According to HSE06 + Boltzmann transport with a constant mean free path, Ta5Sb4 [#87] (r2SCAN-relaxed structure) (remark: the same calculation in r2SCAN missed its lab check) has an apparent carrier density from the size of the mean Hall coefficient at 295 K of 1.27 ×10²² cm⁻³ and a Hall mobility at 295 K per nm of mean free path of 1.91 cm²/(V s). According to HSE06 + Boltzmann transport with a constant mean free path, Zr3Al4C6 [#166] (r2SCAN-relaxed structure) (remark: the same calculation in r2SCAN missed its lab check; may not be converged; so anisotropic that a polycrystal's value can lie far from the mean) has an apparent carrier density from the size of the mean Hall coefficient at 295 K of 0.570 ×10²² cm⁻³ and a Hall mobility at 295 K per nm of mean free path of 2.60 cm²/(V s). According to r2SCAN + spin-orbit coupling + Boltzmann transport with a constant mean free path, Bi2Nb3S6 [#193] (r2SCAN-relaxed structure) (remark: the same calculation in r2SCAN missed its lab check) has an apparent carrier density from the size of the mean Hall coefficient at 295 K of 0.466 ×10²² cm⁻³ and a Hall mobility at 295 K per nm of mean free path of 3.38 cm²/(V s). According to LAK + Boltzmann transport with a constant mean free path, La3PbC [#221] (r2SCAN-relaxed structure) (remark: the same calculation in r2SCAN missed its lab check) has an apparent carrier density from the size of the mean Hall coefficient at 295 K of 0.740 ×10²² cm⁻³ and a Hall mobility at 295 K per nm of mean free path of 3.40 cm²/(V s).